1. S substituting for Ru at the Σ7 (321)[-111] symmetric tilt grain boundary in CsCl-type RuAl, substituting on the most open Ru site, one solute atom per 1.00 nm²: DFT-r2SCAN (remark: not checked against measurements) segregation energy from a substitutional site in bulk RuAl (negative if bound) -1.43 eV